{"compound": "AgMg2AlTe4", "space_group": "I-42m, No. 121", "method": "r2SCANh", "atomic volume [A^3/atom]": 32.1}
{"compound": "MnCoAl2", "space_group": "Fm-3m, No. 225", "system": "no spin", "method": "r²SCAN", "ρ_calc [g/cc]": 5.96, "E_coh per atom [eV per atom]": 3.94, "density of states at the Fermi level [per eV per atom]": 1.647}
{"compound": "MgCd3S4", "space_group": "P-43m, No. 215", "method": "Boltzmann equation in r2SCAN+rVV10", "max-to-min anisotropy ratio of the phonon thermal conductivity at 300 K from r²SCAN BTE calculations": 1.00, "smallest principal value of the lattice thermal conductivity tensor at 300 K from the Boltzmann transport equation with r²SCAN [W/(m K)]": 7.79, "mean relative phonon linewidth at 300 K (dispersion-corrected r2SCAN) [%]": 1.3, "r2SCAN BTE lattice thermal conductivity at 300 K, averaged over x, y and z [W/(m K)]": 7.79}
{"compound": "RbInO2", "space_group": "R-3m, No. 166", "method": "r²SCAN", "net magnetic moment μ [μB per atom]": 0.00}
{"compound": "LiSiB", "space_group": "F-43m, No. 216", "method": "DD-RSH-CAM", "calculated VBM–CBM gap [eV]": 0.61}
{"compound": "Zr2Se3S3", "space_group": "Pm, No. 6", "method": "HSE06, on the structure from r2SCAN+rVV10", "high-frequency dielectric constant (HSE06)": 7.39}
{"compound": "Nd2Cu2Hg", "space_group": "Cmmm, No. 65", "method": "r²SCAN", "ratio of the two largest principal plasma energies (smaller/larger)": 0.92, "integrated solar absorptance A_sol of an optically flat surface [%]": 38, "light transmittance τv of a layer of thickness 10 nm under daylight illumination [%]": 37, "−ε′/ε″ (633 nm)": 0.53, "optical reflectivity at a wavelength of 633 nm [%]": 60, "polarization-dependent reflectance difference (633 nm) [points]": 1}
{"compound": "Rb4HfO4", "space_group": "P21/c, No. 14", "method": "r²SCAN", "incompressibility [GPa]": 33}
{"compound": "Cu2O3", "space_group": "R-3c, No. 167", "method": "r2SCAN+U", "incompressibility [GPa]": 204}
{"compound": "DyZn5", "space_group": "P6/mmm, No. 191", "method": "r²SCAN", "ρ_calc [g/cc]": 8.22, "E_compound − E_competing phases [meV per atom]": -5, "density of states at the Fermi level [per eV per atom]": 0.29}
{"compound": "Ta2Fe3Be", "space_group": "R-3m, No. 166", "method": "r²SCAN", "atomic volume [A^3/atom]": 12.7}
{"compound": "Zn3Mn9O16", "space_group": "P-4m2, No. 115", "method": "r²SCAN", "remark": "without LO-TO splitting", "highest phonon wavenumber at q = 0 (without LO–TO splitting) [cm-1]": 670}
{"compound": "Sc5Ag4Si6", "space_group": "Immm", "method": "r2SCAN, with independent particles", "optical constant k of the film at 248 nm": 2.20, "optical constant n of the film at a wavelength of 248 nm": 1.90}
{"compound": "As4S5", "space_group": "P21", "method": "r2SCAN+rVV10", "net magnetic moment μ [μB per atom]": 0.00}
{"compound": "half-Heusler ZrPtSn", "system": "(110) surface", "method": "r²SCAN", "surface energy σ [J/m2]": 1.92}
{"compound": "Fe2Co3Si", "space_group": "P-3m1", "method": "r²SCAN", "largest atomic magnetic moment [Bohr magnetons]": 3.11, "net magnetization [T]": 1.89, "abs(P(EF)) [%]": 34, "energy by which FM order is favored over the best competing order [meV per magnetic atom]": 108}
{"compound": "KLaS2", "space_group": "R-3m", "method": "the Bethe-Salpeter equation for an X-ray absorption spectrum (on r2SCAN's bands)", "BSE absorption cross-section at the first S K-edge peak [Mb]": 0.21}
{"compound": "HoRh3Si7", "space_group": "R-3c, No. 167", "system": "(10-11) surface", "method": "r2SCAN+rVV10", "surface energy σ [J/m2]": 1.86}
{"compound": "TbTiO3F", "space_group": "C2/m", "method": "r²SCAN", "incompressibility [GPa]": 93}
{"compound": "Fe2Ni3", "space_group": "I4/mmm, No. 139", "method": "r²SCAN", "ratio of the two largest principal plasma energies (smaller/larger)": 1, "integrated solar absorptance A_sol of an optically flat surface [%]": 33, "light transmittance τv of a layer of thickness 200 nm under daylight illumination [%]": 0.00, "−ε′/ε″ (555 nm)": 0.43, "optical reflectivity at a wavelength of 555 nm [%]": 66, "polarization-dependent reflectance difference (555 nm) [points]": 3}
{"compound": "PbTiS2", "space_group": "R-3m, No. 166", "method": "r2SCAN+rVV10, with independent particles", "optical constant k of the film at 365 nm": 1.47, "optical constant n of the film at a wavelength of 365 nm": 2.21}
{"compound": "Sr7In3N2", "space_group": "Cmmm", "method": "PBEsol", "E_form [eV per atom]": -0.55}
{"compound": "Pb2IClF2", "space_group": "P4/nmm", "method": "r²SCAN", "electronic contribution to the dielectric constant from r2SCAN": 4.94}
{"compound": "chalcopyrite CuGaTe2", "space_group": "I-42d, No. 122", "method": "r²SCAN", "largest squared coupling factor of the longitudinal thickness mode [%]": 0.2, "maximum longitudinal piezoelectric strain coefficient [pC/N]": 1.9, "maximum longitudinal piezoelectric stress coefficient [C/m²]": 0.14, "maximum e31,f [C/m²]": 0.12, "highest longitudinal piezoelectric g constant [mV m/N]": 15.6, "largest ratio of the squared effective piezoelectric coefficient e31,f to the absolute permittivity [GPa]": 0.1}